Calculated properties

HSE06 on r2SCAN geometries predicts that a Ga atom (bonded to 5 O at 1.81 to 2.12 Å) in amorphous In-Ga-O with In:Ga = 3:1 (defect-free quenched configuration #1) (remark: such values missed their lab check; a learned potential made the glass; the sign means little, as η is near 1) has a quadrupole coupling C_Q of ⁷¹Ga of -20.1 MHz.
r²SCAN predicts that a Ga atom (bonded to 4 O; 2.65 Å from the defect) at interstitial H (charge +1; as a hydroxyl; nearest metals Zn at 2.3 Å, Ga at 2.5 Å, Zn at 2.6 Å, Ga at 2.7 Å and Zn at 3.4 Å) in am-InGaZnO$_{4}$ (remark: such values missed their lab check; a learned potential made the glass) has a quadrupole coupling C_Q of ⁷¹Ga of 20.1 MHz and a field-gradient asymmetry η of 0.11.
LAK on r2SCAN geometries gives a Ga atom (bonded to 4 O; 3.88 Å from the defect) at an O vacancy (charge +2; the missing O was bonded to 1 In and 3 Zn; nearest metals Zn at 2.2 Å, In at 2.4 Å, Zn at 2.8 Å, Ga at 3.0 Å and Zn at 3.0 Å) in amorphous In-Ga-Zn oxide (In:Ga:Zn = 1:3:6) (remark: such values missed their lab check; a learned potential made the glass) a quadrupole coupling C_Q of ⁷¹Ga of -9.5 MHz.
HSE06 on r2SCAN geometries gives a Ga atom (bonded to 4 O; to 5 O without the defect; 3.85 Å from the defect) at an O vacancy (charge 0; the missing O was bonded to 3 Ga; nearest metals Ga at 1.5 Å, Ga at 1.6 Å, Ga at 2.5 Å, Ga at 3.3 Å and Ga at 3.3 Å) in am-Ga$_{2}$O$_{3}$ (remark: such values missed their lab check; a learned potential made the glass) a quadrupole coupling C_Q of ⁷¹Ga of 23.3 MHz.
r²SCAN gives a Ga atom (bonded to 4 O at 1.80 to 1.92 Å) in amorphous Ga-Zn-O with Ga:Zn = 1:1 (defect-free quenched configuration #2) (remark: such values missed their lab check; a learned potential made the glass) a quadrupole coupling C_Q of ⁷¹Ga of -12.5 MHz and a field-gradient asymmetry η of 0.88.
HSE06 on r2SCAN geometries predicts that a Ga atom (bonded to 4 O at 1.81 to 1.90 Å) in amorphous In-Ga-Zn-O (In:Ga:Zn = 4:2:3) (defect-free quenched configuration #1) (remark: such values missed their lab check; a learned potential made the glass; the sign means little, as η is near 1) has a quadrupole coupling C_Q of ⁷¹Ga of -8.6 MHz.
r²SCAN gives a Ga atom (bonded to 5 O; 3.71 Å from the defect) at interstitial H (charge +1; as a hydroxyl; nearest metals Ga at 2.3 Å, Ga at 2.5 Å, Zn at 2.6 Å, In at 2.7 Å and Zn at 3.2 Å) in amorphous In-Ga-Zn-O (In:Ga:Zn = 2:2:1) (remark: such values missed their lab check; a learned potential made the glass) a quadrupole coupling C_Q of ⁷¹Ga of 16.6 MHz and a field-gradient asymmetry η of 0.58.
LAK on r2SCAN geometries gives a Ga atom (neighbours O at 1.83, 1.86, 1.87 and 1.90 Å; nearest metal In at 3.08 Å; 2.41 Å from the defect) at interstitial H (charge +1; as a hydroxyl; nearest metals Ga at 2.4 Å, Zn at 2.6 Å, In at 2.6 Å, Ga at 3.1 Å and Ga at 3.5 Å) in amorphous In-Ga-Zn-O (In:Ga:Zn = 1:1:4) (remark: such values missed their lab check; a learned potential made the glass; the sign means little, as η is near 1) a quadrupole coupling C_Q of ⁷¹Ga of -16.0 MHz and a field-gradient asymmetry η of 0.95.
r2SCAN with semicore states predicts that a Ga atom (bonded to 4 O at 1.81 to 1.88 Å) (the higher in coupling of 2 such) in amorphous In-Ga-O with In:Ga = 1:5 (defect-free quenched configuration #2) (remark: such values missed their lab check; a learned potential made the glass) has a quadrupole coupling C_Q of ⁷¹Ga of -14.0 MHz.
r²SCAN gives a Ga atom (bonded to 4 O; to 5 O without the defect; 3.62 Å from the defect) at interstitial H (charge +1; as a hydroxyl; nearest metals Ga at 2.3 Å, Zn at 2.4 Å, Ga at 2.7 Å, Zn at 2.9 Å and Ga at 3.6 Å) in amorphous In-Ga-Zn-O (In:Ga:Zn = 1:1:2) (remark: such values missed their lab check; a learned potential made the glass) a quadrupole coupling C_Q of ⁷¹Ga of -13.3 MHz and a field-gradient asymmetry η of 0.61.
r²SCAN gives a Ga atom (bonded to 4 O; 2.74 Å from the defect) at interstitial H (charge +1; as a hydroxyl; nearest metals In at 2.5 Å, In at 2.7 Å, Ga at 2.7 Å, In at 2.8 Å and In at 2.9 Å) in amorphous In-Ga-Zn-O (In:Ga:Zn = 10:1:1) (remark: such values missed their lab check; a learned potential made the glass; includes a lasting rearrangement of the glass) a quadrupole coupling C_Q of ⁷¹Ga of -15.1 MHz and a field-gradient asymmetry η of 0.84.
HSE06 on r2SCAN geometries gives a Ga atom (bonded to 4 O; 3.80 Å from the defect) at an O vacancy (charge 0; the missing O was bonded to 1 In and 2 Ga; nearest metals Ga at 1.6 Å, Ga at 1.8 Å, In at 2.2 Å, Ga at 3.2 Å and Ga at 3.5 Å) in amorphous In-Ga-O with In:Ga = 1:2 (remark: such values missed their lab check; a learned potential made the glass) a quadrupole coupling C_Q of ⁷¹Ga of 19.2 MHz.
HSE06 on r2SCAN geometries gives a Ga atom (bonded to 4 O; 3.08 Å from the defect) at interstitial H (charge +1; as a hydroxyl; nearest metals Ga at 2.4 Å, Zn at 2.5 Å, Ga at 3.1 Å, In at 3.2 Å and Zn at 3.7 Å) in amorphous In-Ga-Zn-O (In:Ga:Zn = 3:2:1) (remark: such values missed their lab check; a learned potential made the glass) a quadrupole coupling C_Q of ⁷¹Ga of 10.2 MHz.
r2SCAN with semicore states predicts that a Ga atom (bonded to 4 O at 1.81 to 1.89 Å) in amorphous In-Ga-Zn-O (In:Ga:Zn = 2:1:1) (defect-free quenched configuration #6) (remark: such values missed their lab check; a learned potential made the glass) has a quadrupole coupling C_Q of ⁷¹Ga of 22.8 MHz.
r²SCAN gives a Ga atom (bonded to 5 O; 3.65 Å from the defect) at an O vacancy holding one H (charge -1; as H on metal; the missing O was bonded to 1 In, 2 Ga and 1 Zn; nearest metals Ga at 1.6 Å, In at 1.8 Å, Ga at 2.1 Å, Zn at 2.6 Å and Zn at 3.6 Å) in amorphous In-Ga-Zn oxide (In:Ga:Zn = 1:2:1) (remark: such values missed their lab check; a learned potential made the glass; metals trap two of the electrons, and in HSE06 such forms are almost never as stable as charge +1) a quadrupole coupling C_Q of ⁷¹Ga of 26.6 MHz and a field-gradient asymmetry η of 0.11.
LAK on r2SCAN geometries predicts that a Ga atom (bonded to 5 O; 3.36 Å from the defect) at an O vacancy (charge 0; the missing O was bonded to 2 In and 2 Zn; nearest metals Zn at 1.6 Å, Zn at 1.7 Å, In at 1.9 Å, In at 2.6 Å and Ga at 3.4 Å) in amorphous In-Ga-Zn oxide (In:Ga:Zn = 2:1:2) (remark: such values missed their lab check; a learned potential made the glass) has a quadrupole coupling C_Q of ⁷¹Ga of -13.2 MHz.
LAK on r2SCAN geometries gives a Ga atom (bonded to 5 O at 1.84 to 2.08 Å) in amorphous In-Ga-Zn oxide (In:Ga:Zn = 2:3:1) (defect-free, quenched sample 2) (remark: such values missed their lab check; a learned potential made the glass) a quadrupole coupling C_Q of ⁷¹Ga of -16.1 MHz.
r2SCAN with semicore states predicts that a Ga atom (bonded to 4 O at 1.78 to 1.88 Å) in amorphous In-Ga-Zn oxide (In:Ga:Zn = 1:3:2) (defect-free, quenched sample 3) (remark: such values missed their lab check; a learned potential made the glass) has a quadrupole coupling C_Q of ⁷¹Ga of -20.6 MHz.
r²SCAN predicts that a Ga atom (bonded to 4 O; 3.75 Å from the defect) at interstitial H (charge -1; as a hydroxyl; nearest metals Zn at 2.4 Å, Zn at 2.5 Å, Zn at 2.6 Å, Zn at 2.8 Å and Ga at 2.8 Å) in amorphous Ga-Zn-O with Ga:Zn = 2:1 (remark: such values missed their lab check; a learned potential made the glass; metals trap two of the electrons, and in HSE06 such forms are almost never as stable as charge +1; includes a lasting rearrangement of the glass) has a quadrupole coupling C_Q of ⁷¹Ga of 13.8 MHz and a field-gradient asymmetry η of 0.84.
LAK on r2SCAN geometries gives a Ga atom (bonded to 4 O; 2.37 Å from the defect) at an O vacancy holding two H (charge +2; as one H on metal and a hydroxyl; the missing O was bonded to 2 In, 1 Ga and 1 Zn; nearest metals In at 1.6 Å, Ga at 2.4 Å, In at 2.5 Å, Zn at 2.8 Å and In at 3.7 Å) in amorphous In-Ga-Zn-O (In:Ga:Zn = 4:1:1) (remark: such values missed their lab check; a learned potential made the glass) a quadrupole coupling C_Q of ⁷¹Ga of 13.8 MHz.
r2SCAN with semicore states gives a Ga atom (bonded to 5 O at 1.86 to 2.03 Å) in amorphous In-Ga-Zn-O (In:Ga:Zn = 3:1:1) (defect-free quenched configuration #1) (remark: such values missed their lab check; a learned potential made the glass) a quadrupole coupling C_Q of ⁷¹Ga of -15.1 MHz.
HSE06 on r2SCAN geometries predicts that a Ga atom (bonded to 4 O at 1.81 to 1.90 Å) in amorphous In-Ga-Zn-O (In:Ga:Zn = 3:1:2) (defect-free quenched configuration #5) (remark: such values missed their lab check; a learned potential made the glass) has a quadrupole coupling C_Q of ⁷¹Ga of -13.4 MHz.
r²SCAN predicts that a Ga atom (bonded to 4 O; 3.15 Å from the defect) at interstitial H (charge -1; as H on metal; nearest metals Ga at 1.6 Å, Ga at 2.9 Å, Ga at 3.1 Å, In at 3.2 Å and In at 3.2 Å) in amorphous In-Ga-Zn oxide (In:Ga:Zn = 1:4:1) (remark: such values missed their lab check; a learned potential made the glass; usually not the lowest form at this charge; includes a lasting rearrangement of the glass) has a quadrupole coupling C_Q of ⁷¹Ga of 11.0 MHz and a field-gradient asymmetry η of 0.84.
HSE06 on r2SCAN geometries gives a Ga atom (bonded to 5 O; 2.95 Å from the defect) at an O vacancy holding two H (charge 0; as two H on metals; the missing O was bonded to 1 In and 2 Ga; nearest metals Ga at 1.9 Å, Ga at 2.0 Å, In at 2.2 Å, In at 3.2 Å and Ga at 3.2 Å) in amorphous In-Ga-O with In:Ga = 1:1 (remark: such values missed their lab check; a learned potential made the glass) a quadrupole coupling C_Q of ⁷¹Ga of -11.9 MHz.